Calculated properties

ordered Cd₀.₇₅Zn₀.₂₅Se₀.₅Te₀.₅ [Cm, #8], (010) facet, film thickness 6.6 Å / PET-OMat-S (machine-learned potential) / surface energy: 0.22 J/m2
Cd₃SeTe₂ [I4̄m2, #119], (100) facet, film thickness 6.7 Å / HSE06 / ionization energy: 5.77 eV
HfSSe, I(S) in a sheet, x_I = 14.3% / HSE06 (remark: doubtful: differences from other cells or methods may come from unequal k-meshes, smearings or other settings) / work function: 4.60 eV
Mg2Zn3Te5 [Imm2], (100) surface, 8.8 Å film / GGA-PBEsol / mean distance to the nearest neighbour: 2.627 Å / distance between the film's outermost nuclei: 7.147 Å / shortest distance between two atoms: 2.578 Å